Calculated properties

[PBEsol] ordered Sc0.1Ga0.1In0.6Al0.2N (#5): formation energy referenced to the Imm2 phases of ScIn3AlN5 and GaIn3AlN5 = 2.502 meV/atom